Simulation summary

single Sr atom on freestanding 1H-phase MoS$_2$ monolayer with both S atoms removed from each of two neighbouring columns | RPBE on r2SCAN+rVV10 geometries (remark: the same calculation in r2SCAN+rVV10 missed its lab check; a lower state that displaces an atom of the sheet isn't counted) | E$_b$ at the lowest-energy site, relative to the free atom (positive = bound): 3.33 eV | lowest-energy-site energy with respect to an adatom on the pristine monolayer: -2.64 eV
TiN(100) (clean surface), Si atom (in SiH3; bonded to 3 H, and to N of the surface) of the adsorbed product of the step SiH3(NSi2H6) → SiH3* + NSi2H6*, coverage 0.86 per nm² | r2SCAN+rVV10 (remark: the program warned about the relaxation's electronic state; the product may have lower forms) | Si-H bond length (min): 1.49 angstrom | max. Si-H bond distance: 1.56 angstrom | silicon–nitrogen bond distance to the surface: 1.73 angstrom | height z (z = 0 at the top heavy atom of the adsorbate-free surface): 1.8 angstrom
a-InZnO (In:Zn = 1:2), In atom (bonded to 5 O; 3.19 Å from the defect) at interstitial H (charge -1; as a hydroxyl; nearest metals Zn at 2.5 Å, Zn at 2.7 Å, In at 2.8 Å, Zn at 2.8 Å and In at 3.1 Å) | DFT (r2SCAN) (remark: such values missed their lab check, which had only other elements; a learned potential made the glass; it may ionize in a larger cell; metals trap two of the electrons, and in HSE06 such forms are almost never as stable as charge +1; includes a lasting rearrangement of the glass) | ¹¹⁵In C_Q: 181 MHz | EFG asymmetry parameter η: 0.45
GaAl3P4 (space group P-43m), interstitial Pd, an ordered alloy | DFT (r2SCAN) (remark: this charge state isn't settled) | Pd–Al nearest-neighbour bond length for charge +2: 2.53 angstrom
fluorine-terminated m-HfO$_2$(001) with a bridging F density of 7.6 nm⁻², C atom (bonded to 3 H and C) of intact adsorbed EtSH, coverage 0.95 per nm² | r2SCAN ΔSCF on r2SCAN+rVV10 geometries (remark: its lab check passed, but had no case like this; one of several forms of this termination; the surface is metastable, as it has a lower form) | C 1s core-level binding energy (CLBE, from the surface's pre-adsorption vacuum level, aligned to one measured peak): 290.72 eV
a-InZnO (In:Zn = 1:3), 54 Zn atoms, defect-free, quenched sample 7 | DFT (r2SCAN) (remark: not checked against measurements; a learned potential made the glass) | average initial-state Zn 1s binding energy shift of the 45 atoms coordinated by 4 O, relative to the average over all Zn atoms: -0.01 eV | average initial-state Zn 1s binding energy shift of the 8 atoms coordinated by 5 O, relative to the average over all Zn atoms: -0.06 eV
trisilylamine adsorbed on bare hexagonal La2O3(0001), coverage 0.83 per nm², intact | r2SCAN+rVV10 | min. d(Si–La), adsorbate Si to surface La: 3.37 angstrom | min. d(N–La), adsorbate N to surface La: 2.87 angstrom | min. d(H–La), adsorbate H to surface La: 2.36 angstrom | min. d(Si–O), adsorbate Si to surface O: 1.69 angstrom | largest Δr(Si–N) upon adsorption: 0.300 angstrom | largest Δr(Si–H) upon adsorption: 0.131 angstrom
HfN (space group Fm-3m), free-standing 0.68 nm thick (100) film, 3 atomic layers | DFT (r2SCAN) (remark: not checked against measurements) | energy per atom relative to the bulk crystal at 0 K: 0.348 eV per atom | (E − E$_{bulk}$)/A at 0 K (A the nominal surface area): 1.65 J m-2
clean anatase TiO$_2$(101) surface, O atom (bonded to H and C; donating an H bond to O) of intact adsorbed CF3COOH, coverage 0.86 per nm² | r2SCAN ΔSCF on r2SCAN+rVV10 geometries (remark: not checked against measurements) | O 1s core-level shift (CLS) from the O with H and C as bonded neighbors in an isolated CF$_3$COOH molecule: -2.28 eV | initial-state part of the O 1s BE shift, referenced to O bonded to H and C in gaseous CF$_3$COOH: -0.28 eV | screening part of the O 1s BE shift vs. the O with H and C neighbors in gaseous CF$_3$COOH: -2.00 eV
reaction Rh(hfac)(CO)2* → Rh(hfac)(CO)* + CO* on Rh(111) precovered with 0.6 hfac per nm², 1.57 nm² cell, hfac: hexafluoroacetylacetonate | harmonic transition-state theory on rev-vdW-DF2 (remark: this method missed its lab check on clean surfaces' barriers; may be too fast, as any rise to the separated fragments isn't counted) | log10 of the forward rate coefficient in s⁻¹ at 200 °C: 9.0 | log10 of the forward rate coefficient in s⁻¹ at 300 °C: 9.8 | log10 of the forward rate coefficient in s⁻¹ at 400 °C: 10.4 | log10 of the reactive sticking probability at 300 °C, assuming no blocking by the layer: 0.0
a 4-atom Sb cluster on monolayer 1T-SnS2, lowest form found, unreacted with the surface | rev-vdW-DF2 (remark: the same calculation in r2SCAN+rVV10 missed its lab check; a cluster changed between flat and heaped in this method; the flat form isn't level) | energy gain per atom on clustering of isolated adatoms (positive if clustering is favourable): 1.05 eV | detachment energy of one atom to an isolated adatom: 1.56 eV | E$_{bind}$ per atom, free-atom reference (positive = stable): 2.56 eV | energy required to break up into separate 2- and 2-atom clusters on the surface: 2.38 eV
diffusion of the pair of substitutional Ti and a vacancy on Si sites in bulk tetragonal MoSi2 | DFT (r2SCAN) (remark: this method missed its lab check) | migration energy barrier: 1.11 eV
isolated Rh atom dissolved in a-SiO$_2$ (OH:Si = 1:6), charge +1, mean over cells | DFT (r2SCAN) (remark: the glass is a bond-switching model) | Bader charge of Rh at the migration saddle point: 0.76 e | net spin moment at the transition state of migration: 2 μ_B | distance between Rh and the closest neighboring atom in the activated state of migration: 2.24 angstrom | transition-state strain energy of the glass matrix for migration: 0.57 eV
fluorine-terminated silicon (110) with one Si-F bond per top-layer atom, etch step (*Si)(*SiF)SiF2 + F2(g) → (*Si)SiF3 + *SiF2 (F2 breaking the Si-Si chain bond; once the site has reacted with 1 F2), 1.25 nm² cell | rev-vdW-DF2//r2SCAN+rVV10 (remark: r2SCAN+rVV10 missed its lab check on barriers; a lower path may exist; for an etchant aimed at that atom, though a free one may go elsewhere) | forward barrier from the adsorbed state: 0.01 eV | ΔE$_{TS}$ vs. isolated reactants: -0.11 eV | overall energy barrier (largest rise from any state to a later one): 0.01 eV
[(CH3)3Si]2NH adsorbed on clean Ti(0001), coverage 0.84 per nm², reacted: split into Si2C6H12N (on Ti) and 7 × H (on Ti), 6 C-H and 1 N-H bonds opened | r2SCAN+rVV10 (remark: this method missed its lab check; the slab's magnetism is unchecked; the slab's magnetism is probably much exaggerated; other products may be lower) | reactive adsorption energy relative to the gas-phase molecule (negative = exothermic): -7.98 eV
Si-N bond breaking by 2 HF (aqueous, Si3N4 cluster model Si(NHSiH$_3$)$_2$(NH$_2$)-NH$_2$), 3 further explicit waters, etchant at 1 mol/L, its parts already together, associative path | ωB97M-V/SMD//B3LYP-D4 (remark: this method missed its lab check) | ΔE$_{el}$(separated reactants → reactant complex): -71.0 kJ mol⁻¹ | ΔE$_{el}$(separated reactants → TS1, Si–F formation + H transfer): -66.8 kJ mol⁻¹ | electronic energy of INT1 (adduct) relative to the isolated reactants: -120.6 kJ mol⁻¹ | electronic energy of the second transition state (2 hydrogen transfers) with respect to the isolated reactants: -98.7 kJ mol⁻¹ | ΔE$_{elec}$ of INT2 (adduct) vs. separated reactants: -160.5 kJ mol⁻¹ | E$_{elec}$(TS3, Si–N cleavage) − ΣE_elec(isolated reactants): -104.6 kJ mol⁻¹
dissociation of adsorbed SiH$_3$Cl into SiH$_3$* and Cl* on Si-terminated WSi$_2$(112) (tetragonal phase) bearing 4.8 CH$_3$ per nm², 1.24 nm² cell | r2SCAN+rVV10//rev-vdW-DF2 (remark: the same calculation in rev-vdW-DF2 missed its lab check on clean surfaces' barriers; the barrier may be too high, as the path starts above the reactants' lowest state; the surface itself rearranges; the layer rearranges into a higher form than its reference, and a lower one may exist; DFT didn't follow the whole path; it binds differently on the clean surface) | transition-state energy relative to that on the clean surface, both referenced to the gas phase: 1.53 eV
beta-Ga$_2$O$_3$, Ca–vacancy defect pair (Ca$_{\mathrm{Ga}}$–v$_{\mathrm{O}}$), charge +3, spin 1, on the Ga site with 4 O at a mean 1.84 Å and the O site with 3 Ga at a mean 1.91 Å, about C1 symmetry, nucleus: Ga with 4 O at 1.82 to 1.86 Å, 3.38 Å from the atom with the most spin | r2SCAN on HSE06 geometries | N↑ − N↓ in the atom's Voronoi cell: -0.002 electrons
amorphous InGaZnO4 of low density (4.75 g/cm³), O atom (neighbours Ga at 1.84 Å (which has 4 O), In at 2.11 Å (6 O), In at 2.20 Å (5 O)), defect-free, quenched sample 7, 1 eV broadening, energy scale calibrated to ZnO's measured peak | LAK with a full core hole on r2SCAN geometries (remark: not checked against measurements; a learned potential made the glass) | O K-edge XANES peak height (absolute cross section, peak 1 of 3): 1.17 Mb | X-ray absorption cross-section σ at the 2nd of 3 O K-edge peaks: 0.59 Mb | O K-edge absorption cross section at the 3rd of 3 peaks: 0.51 Mb
unpassivated tetragonal W$_2$N(001) slab with the β-Mo$_2$N structure, ordered monolayer of the amine C12H27N (R-NH2 → RNH2*, R = dodecyl), 5.46 molecules per nm², 1 per cell | rev-vdW-DF2 (remark: this kind of calculation missed its lab check) | monolayer thickness d between the uppermost atoms of the uncoated substrate and of the molecules, neglecting H: 16.1 angstrom
gaseous MoCl5(NiPr2), name: pentachloro(diisopropylamido)molybdenum | ωB97M-V//ωB97X-D3(BJ) (remark: spin-contaminated) | Mo(4d) character of the hole left by vertical ionisation: 61 % | Cl(3p) character of the hole left by vertical ionisation: 36 % | RMS radius of the orbital vacated by vertical ionization: 1.8 angstrom
B3 AlP, Re substituting for Al (Re$_{\mathrm{Al}}$) | r2SCAN with HSE06 band edges | ZPL energy for electron capture by the +1 charge state: 1.25 eV | reorganisation energy λ for electron capture by a centre of charge +1: 0.16 eV | mean phonon energy E$_{ph}$ for capture of an electron by the +1 charge state: 44 meV | HR factor S, lower limit (e⁻ capture, charge state +1): 3.8 | classical ΔE$_b$ for nonradiative electron capture at charge +1: 1.79 eV | PL FWHM (300 K, electron capture, initial charge +1): 0.24 eV
N1 Nb2 (space group P$\bar{3}$1m, #162), interstitial O (O$_{\mathrm{i}}$) diffusion, in the fastest direction, within the (001) plane, under 1 bar of O2, as if the solution stayed dilute and no compound formed | RPBE + harmonic transition-state theory on rescaled r2SCAN geometries and vibrations (remark: not checked against measurements; beyond the dilute limit, so only a formal value) | log10 permeability in atoms/(m·s) at 100 °C: 21.2 | log10 permeability in atoms/(m·s) at 400 °C: 19.5 | log10 permeability in atoms/(m·s) at 800 °C: 18.8
amorphous phase of In-Ga-Zn-O with 1:3:2 cation stoichiometry, O atom (bonded to 1 In and 2 Ga; 2.71 Å from the defect) at an O vacancy (charge 0; the missing O was bonded to 2 In, 1 Ga and 1 Zn; nearest metals In at 1.8 Å, Zn at 1.9 Å, In at 2.3 Å, Zn at 3.2 Å and Ga at 3.2 Å) | DFT (r2SCAN) (remark: such values missed their lab check; a learned potential made the glass; includes a lasting rearrangement of the glass) | nuclear quadrupole coupling constant C_Q of ¹⁷O: 4.47 MHz | EFG asymmetry parameter η: 0.10